Calculated properties

Within DFT (r2SCAN), the recoil ejection of HfCl from the surface of amorphous HfO2 with 6.7 OH per 100 Å², then with 3.3 OH per 100 Å² replaced by Cl (kick along the outward surface normal applied to HfCl as a unit, bridging ligands included, 5 Hf-O, 1 Hf-Cl and 1 Cl-Hf surface bonds, Hf 3.39 Å beneath the topmost atom, 1.19 nm² supercell, T = 0 K) (remark: a learned potential made the glass) is found to have a mean hafnium-oxygen bond length to the surface before the kick of 2.10 angstrom, a Hf–Cl internuclear separation for the bond holding it to the surface before the recoil is applied of 2.92 angstrom, a Cl–Hf internuclear separation for the bond holding it to the surface before the recoil is applied of 2.70 angstrom, a Hf-Cl bond distance internal to the group, pre-kick of 2.64 angstrom, an initial net Bader charge of the group of 1.87 e and a Bader partial charge on the recoil hafnium atom before it is kicked of 2.58 e.